Calculated properties

## monoclinic ZrO₂, La_{Zr}–N_{O} center, charge 0, at a 4-fold site of O, C1 symmetry
RPBE at r2SCAN's lattice results
N–O bond length at the defect: 1.519 Å

## individual Pb atom on a free-standing 1H-WS₂ monolayer in which O occupies one S site of the upper S plane
r2SCAN+rVV10 results
remark: not checked against measurements; assumes that the spin changes freely
penetration barrier from above, relative to the landing site: 8.09 eV
Eb(bottom→top) through the sheet, referenced to the landing site: 7.98 eV

## CoSi in P213, free-standing 0.62 nm thick (110) film, 12 atomic layers, both faces Si-terminated and cut 0.58 Å above the next Co/Si layer, with 3.7 H atoms/nm² adsorbed in an ordered layer on the top face, 300 K, current along [1-10]
PBEsol on rescaled r2SCAN geometries results
remark: not checked against measurements; functionals differ widely on its moments
ballistic-limit G/W: 3.10 G₀/nm
ballistic conductance normalised to cross-sectional area: 0.387 ×10¹⁵ S/m²
ballistic G/A as a fraction of the bulk value: 5.09
ratio of electrical conductivity to that of the bulk for a common constant relaxation time: 5.26
G↑/(G↑ + G↓) in the ballistic limit (↑ = majority spin): 62 %
ballistic conductance normalised by that of the bare film for the same transport direction: 0.984

## Cl absorbed interstitially just under the Sc-terminated ScSi(010) surface, axes c < a < b, 1.7 Cl atoms/nm², most stable site 2.15 to 4.3 Å deep
BEEF-vdW on rescaled rev-vdW-DF2 geometries results
remark: the same calculation in rev-vdW-DF2 missed its lab check on pure metals; metastable, as a structure with a displaced host atom lies over 1 eV lower
energy of absorption per Cl atom from HCl gas, releasing ½ H₂ gas (negative for exothermic uptake): 2.15 eV
energy relative to the adsorbed state Cl*: 4.56 eV

## α-Al₂O₃ in R3̄c, N_{O}–Si_{Al} center, charge +1, spin 1/2, about C1 symmetry, nucleus: O with 4 Al at 1.85 to 2.02 Å, 2.69 Å from the atom with the most spin
PBEsol on HSE06 geometries results
isotropic hyperfine parameter a for ¹⁷O: -7.22 MHz
electron–nuclear dipolar coupling constant T for ¹⁷O (A∥ = A_iso + 2T): -7.18 MHz
¹⁷O quadrupole coupling constant: 2.24 MHz
spin density integrated over the atom's Voronoi cell: 0.043 electrons

## rock-salt MgO, Znᵢ, neutral, 1e20 defects/cm³
r2SCAN + T-matrix and Boltzmann transport results
remark: this method missed its lab check
kL (T = 300 K, boundary scattering length 20 nm): 13.1 W/m·K
kL (T = 300 K, boundary scattering length 100 nm): 18.3 W/m·K
kL (T = 300 K, boundary scattering length 1000 nm): 23.1 W/m·K

## substrate-free Hf₀.₅Zr₀.₅O₂ film with a thickness of 4 cation layers, cut parallel to the (101) plane of the polar Pca21 crystal, polar axis c, Hf and Zr in alternate planes, 1×2 cell, with 1 × (O²⁻ added on the positive face and O²⁻ taken off on the negative face) per 74 Å² cell
r2SCAN on r2SCAN+rVV10 geometries results
remark: not checked against measurements; the bare film is only metastable; it may have no barrier to the lower form; only metastable
per-pair energy of adding charges to the surfaces of the bare film (negative means energetically favourable): -0.647 eV

## otherwise adsorbate-free Si(001)-(2×1) capped by one monolayer of Ge, reaction SiHCl2* → SiCl2* + H* (decomposition of an adsorbed fragment; the group's H moves to a surface Ge atom that is two bonds from its site) at the two atoms of one dimer (Ge-SiHCl2 and Ge-H), 2.36 nm² cell
transition-state theory on rev-vdW-DF2//r2SCAN+rVV10 results
remark: r2SCAN+rVV10 missed its lab check on barriers; a bare dimer is flat rather than buckled in some state; a lower path may exist; a spin crossing wasn't calculated; its electronic state is in doubt; the reference surface relaxed to a lower form
lg(k/s⁻¹) at 400 °C: 3.6
lg(k/s⁻¹) at 600 °C: 5.8
lg(k/s⁻¹) at 800 °C: 7.2
lg(k/s⁻¹) at 1000 °C: 8.2

## cubic InP in F4̄3m, P_{In}–Hᵢ center, charge +1, C3v symmetry, local vibrational mode: the highest of 9 found about its light atoms, mainly a stretch of P-H
PBEsol at r2SCAN's lattice results
remark: further local modes may be missing
vibrational wavenumber in the harmonic approximation using a cell with 64 sites and a single k point: 2175 cm^-1

## gas-phase ligand-exchange reaction Mo(CH₃)F₅ + Al(CH₃)₃ → Mo(CH₃)₂F₄ + Al(CH₃)₂F
transition-state theory with Eckart tunneling on ωB97M-V//ωB97X-D3(BJ) (ωB97X-V for some structures) results
remark: not checked against measurements; overstated, as the saddle lies below the reactants
log10 k at 100 °C (high-pressure limit, k in cm³ molecule⁻¹ s⁻¹): -11.0
log10 k at 200 °C (high-pressure limit, k in cm³ molecule⁻¹ s⁻¹): -11.9
log10 k at 300 °C (high-pressure limit, k in cm³ molecule⁻¹ s⁻¹): -12.5
log10 k at 400 °C (high-pressure limit, k in cm³ molecule⁻¹ s⁻¹): -12.8

## α-cristobalite SiO2(101) with 4.9 single silanols per nm², reaction Ta-O-H* + GaMe3 → Ta-O-GaMe2* + CH4 (next cycle's ligand exchange; following O-H* + TaCl5 → O-TaCl4* + HCl and then O-TaCl4* + H2O → O-TaCl3(OH)* + HCl and then O-TaCl3(OH)* + H2O → O-TaCl2(OH)2* + HCl and then O-TaCl2(OH)2* + H2O → O-TaCl(OH)3* + HCl and then O-TaCl(OH)3* + H2O → O-Ta(OH)4* + HCl; the grafted Ta is bonded to one O and one OH of the surface), 1.63 nm² cell
RPBE//r2SCAN+rVV10 results
remark: not checked against measurements
adsorption energy E_ads of the reactant (negative = exothermic): -0.01 eV
E(separated products) − E(separated reactants) at the best site found: -1.29 eV

## alpha-quartz GeO₂ in P3₁21, Al_{Ge}, charge 0, spin 1/2, about C1 symmetry, nucleus: O with 1 Al at 1.72 Å and 1 Ge at 1.72 Å, 2.68 Å from the atom with the most spin
HSE06 hybrid DFT results
remark: HSE06, which gave the structure, may spread the hole too far
isotropic hyperfine parameter a for ¹⁷O: -15.4 MHz
electron–nuclear dipolar coupling constant T for ¹⁷O (A∥ = A_iso + 2T): -20.8 MHz
¹⁷O quadrupole coupling constant: -5.48 MHz
EFG asymmetry parameter η: 0.34
spin density integrated over the atom's Voronoi cell: 0.123 electrons
PAW-sphere s spin population of the atom: 0.003 electrons

## Al3Ti in I4/mmm, free-standing 1.02 nm diameter [100] nanowire, D022 structure, 20 atoms per repeat, as Al15Ti5
r2SCAN meta-GGA results
broken-bond fraction of the ideal bulk-truncated structure (bulk bonds ≤ 3.24 Å): 28 %
undercoordinated atom fraction (as cut, before relaxation): 70 %

## gas-phase DEA channel MoCl₅(py) + e⁻ → MoCl₅⁻ + py, py: pyridine
PBE0-D3(BJ)//ωB97X-D3(BJ) results
remark: not checked against measurements
thermochemical threshold at 0 K: -2.98 eV

## amorphous In-Ga-Zn oxide (In:Ga:Zn = 5:1:6), In atom (neighbours O at 2.08, 2.12, 2.13, 2.15 and 2.17 Å; nearest metal Zn at 3.02 Å; 4.37 Å from the defect) at an O vacancy with one H 2.4 Å away (charge 0; as H on metal; the missing O was bonded to 2 In and 2 Zn; the metals nearest to the vacant site are In at 1.8 Å, In at 2.0 Å, In at 2.5 Å, Zn at 2.5 Å and Zn at 2.8 Å)
r2SCAN meta-GGA results
remark: not checked against measurements; a learned potential made the glass; it may ionize in a larger cell; this method's Ga and In couplings were 30 to 70% too small in two measured radicals; the isotropic part lacks core polarization; this form is never the stable one in HSE06
Fermi contact term for ¹¹⁵In: 56.6 MHz
principal hyperfine parameter Aii of ¹¹⁵In (smallest in magnitude): 53.6 MHz
principal value of A(¹¹⁵In) with the second-largest magnitude: 53.8 MHz
principal hyperfine parameter Aii of ¹¹⁵In (largest in magnitude): 62.4 MHz

## gaseous V(SMe)4⁻, triplet, anion of: tetrakis(methanethiolato)vanadium
r2SCAN-D4//ωB97X-D3(BJ) results
remark: the singlet is spin-contaminated, so the true gap is probably about twice this
electronic energy of the singlet state with respect to the triplet state: 0.43 eV